HSE06 run on rhombohedral HgGa4As4S (space group R3m), -1.2% (10-10) biaxial strain finished: computed direct gap Eg,dir = 1.231 eV, strain energy per atom = 3.287 meV atom⁻¹, mean in-plane stress (negative in compression) = -1.845 GPa